crystal	space group	system	theory	remark	substitution energy E_sub [eV]
defect chalcopyrite CdAl2Te4	I-4	Sn substituting for Al (site 2 of 2), 1 in 10	LDA	doubtful: it includes the strain energy of another functional's geometry	1.45